With RPBE on rescaled r²SCAN geometries, we obtain for a free-standing 1.86 nm thick (0001) film of Ti in P63/mmc (8 atomic layers, 300 K, current along [11-20]) (remark: not checked against measurements; functionals differ widely on its moments) a Sharvin conductance per unit width with EF shifted by -0.2 eV of 14.6 G₀/nm, a Sharvin conductance per unit width with EF shifted by -0.1 eV of 13.2 G₀/nm, a Sharvin conductance per unit width with EF shifted by +0.1 eV of 18.8 G₀/nm and a Sharvin conductance per unit width with EF shifted by +0.2 eV of 24.5 G₀/nm. Calculations on an isolated 0.63 nm thick (110) slab of PtAl₂ (platinum dialuminide) in Fm3̄m, cubic (conduction along [11̄0] at 300 K, 3 atomic planes thick) with PBEsol + non-self-consistent spin-orbit coupling on rescaled r²SCAN geometries (remark: not checked against measurements) yield a ballistic-limit G/W of 4.75 G₀/nm, a ballistic conductance normalised to cross-sectional area of 0.589 ×10¹⁵ S/m², a ballistic conductance per area normalized to the bulk value of 0.687 and a conductivity normalised by its bulk value at the same constant τ of 0.437. Calculations on a free-standing 1.96 nm thick (111) film of Al2Sc in Fd-3m (17 atomic layers, both faces Al-terminated and cut 1.64 Å above the next Sc layer, 300 K, current along [10-1]) with DFT (r2SCAN) (remark: not checked against measurements) yield a ballistic-limit G/W of 10.6 G₀/nm, a ballistic conductance normalised to cross-sectional area of 0.417 ×10¹⁵ S/m², a ballistic conductance per area normalized to the bulk value of 0.767 and a conductivity normalised by its bulk value at the same constant τ of 0.643. With DFT (r2SCAN), we obtain for an isolated 1.17 nm thick (110) slab of Nb (niobium) in Im3̄m, cubic (5-atomic-layer slab, ordered F adsorption on the top side at a coverage of 6.4 × 10¹⁴ atoms/cm², conduction along [11̄1̄] at 300 K) (remark: not checked against measurements) a ballistic-limit G/W of 16.9 G₀/nm, a ballistic conductance normalised to cross-sectional area of 1.11 ×10¹⁵ S/m², a ballistic conductance per area normalized to the bulk value of 0.602, a conductivity normalised by its bulk value at the same constant τ of 0.396 and a ballistic conductance ratio G/G_clean (same crystallographic direction) of 0.816. With RPBE on rescaled r²SCAN geometries, we obtain for an isolated 0.62 nm thick (110) slab of CoSi (cobalt monosilicide) in P2₁3, cubic (12 layers, Si on both surfaces, cut plane 0.58 Å above the next Co/Si layer, 3.7 H per nm² as an ordered adlayer on the top surface, 300 K, current in the [001] direction) (remark: not checked against measurements; functionals differ widely on its moments) a ballistic-limit G/W of 2.43 G₀/nm, a ballistic conductance normalised to cross-sectional area of 0.300 ×10¹⁵ S/m², a ballistic conductance per area normalized to the bulk value of 3.97, a conductivity normalised by its bulk value at the same constant τ of 4.34, a relative contribution of the majority spin channel to the total ballistic conductance of 59 % and a ballistic conductance ratio G/G_clean (same crystallographic direction) of 0.840. With PBEsol + non-self-consistent spin-orbit coupling on rescaled r²SCAN geometries, we obtain for an isolated 3.01 nm thick (112̄0) slab of Os (osmium) in P6₃/mmc, hexagonal (conduction along [0001] at 300 K, 22 atomic planes thick) (remark: not checked against measurements; functionals differ widely on its moments) a Sharvin conductance per unit width with EF shifted by -0.2 eV of 33.9 G₀/nm, a Sharvin conductance per unit width with EF shifted by -0.1 eV of 30.6 G₀/nm, a Sharvin conductance per unit width with EF shifted by +0.1 eV of 32.2 G₀/nm and a Sharvin conductance per unit width with EF shifted by +0.2 eV of 31.4 G₀/nm. Calculations on an isolated 1.22 nm thick (100) slab of PtAl in P2₁3, cubic (10-atomic-layer slab, both sides Al/Pt-terminated and cleaved 0.92 Å above the next Al/Pt plane, top side covered by an ordered O overlayer (4.2 atoms nm⁻²), at 300 K, current parallel to the less conductive in-plane <100> axis) with PBEsol + non-self-consistent spin-orbit coupling on rescaled r²SCAN geometries (remark: not checked against measurements) yield a Sharvin conductance per unit width with EF shifted by -0.2 eV of 4.22 G₀/nm, a Sharvin conductance per unit width with EF shifted by -0.1 eV of 3.93 G₀/nm, a Sharvin conductance per unit width with EF shifted by +0.1 eV of 2.81 G₀/nm and a Sharvin conductance per unit width with EF shifted by +0.2 eV of 2.96 G₀/nm. With RPBE on rescaled r²SCAN geometries, we obtain for an isolated 2.98 nm thick (001) slab of TiSi₂ (titanium disilicide) in Fddd, orthorhombic (axes chosen so that a < b < c, 14-atomic-layer slab, ordered fluorine overlayer on the upper surface, coverage 5.1 atoms nm⁻², 300 K, current in the [11̄0] direction) (remark: not checked against measurements) a Sharvin conductance per unit width with EF shifted by -0.2 eV of 20.1 G₀/nm, a Sharvin conductance per unit width with EF shifted by -0.1 eV of 19.3 G₀/nm, a Sharvin conductance per unit width with EF shifted by +0.1 eV of 16.7 G₀/nm and a Sharvin conductance per unit width with EF shifted by +0.2 eV of 16.8 G₀/nm. With DFT (PBEsol), we obtain for an isolated 1.13 nm thick (111) slab of Pt (platinum) in Fm3̄m, cubic (5-atomic-layer slab, ordered Cl adsorption on the top side at a coverage of 7.5 × 10¹⁴ atoms/cm², conduction along [12̄1] at 300 K) (remark: not checked against measurements; the adsorbed atoms are so close that they probably repel and overlap) a Sharvin conductance per unit width with EF shifted by -0.2 eV of 22.8 G₀/nm, a Sharvin conductance per unit width with EF shifted by -0.1 eV of 23.4 G₀/nm, a Sharvin conductance per unit width with EF shifted by +0.1 eV of 19.4 G₀/nm and a Sharvin conductance per unit width with EF shifted by +0.2 eV of 17.5 G₀/nm. Calculations on an isolated 3.04 nm thick (111) slab of ZrN (zirconium nitride) in Fm3̄m, cubic (23 atomic layers, Zr-terminated on both sides, T = 300 K, transport along [101̄]) with PBEsol on rescaled r²SCAN geometries (remark: not checked against measurements; functionals differ widely on its moments; another spin state competes) yield a Sharvin conductance per unit width with EF shifted by -0.2 eV of 25.6 G₀/nm, a Sharvin conductance per unit width with EF shifted by -0.1 eV of 26.2 G₀/nm, a Sharvin conductance per unit width with EF shifted by +0.1 eV of 27.0 G₀/nm and a Sharvin conductance per unit width with EF shifted by +0.2 eV of 29.3 G₀/nm. Calculations on an isolated 1.09 nm thick (112) slab of NbP (niobium phosphide) in I4₁md, tetragonal (thickness: 10 atomic layers, non-equivalent faces, top termination: Nb, top-side adsorbate: F (ordered, 3.4 atoms/nm²), T = 300 K, J ∥ [111̄]) with RPBE on rescaled r²SCAN geometries (remark: not checked against measurements; functionals differ widely on its moments) yield a Sharvin conductance per unit width with EF shifted by -0.2 eV of 1.86 G₀/nm, a Sharvin conductance per unit width with EF shifted by -0.1 eV of 1.97 G₀/nm, a Sharvin conductance per unit width with EF shifted by +0.1 eV of 2.34 G₀/nm and a Sharvin conductance per unit width with EF shifted by +0.2 eV of 2.80 G₀/nm. Calculations on an isolated 1.83 nm thick (110) slab of TiAl (titanium aluminide) in P4/mmm, tetragonal (Miller indices of the four-atom cell, 13-layer slab, Al-terminated on both sides, 300 K, transport along [001]) with DFT (r2SCAN) (remark: not checked against measurements; magnetic here, unlike the bulk, perhaps spuriously; functionals differ widely on its moments) yield a Sharvin conductance per unit width with EF shifted by -0.2 eV of 11.1 G₀/nm, a Sharvin conductance per unit width with EF shifted by -0.1 eV of 11.5 G₀/nm, a Sharvin conductance per unit width with EF shifted by +0.1 eV of 14.3 G₀/nm and a Sharvin conductance per unit width with EF shifted by +0.2 eV of 16.4 G₀/nm.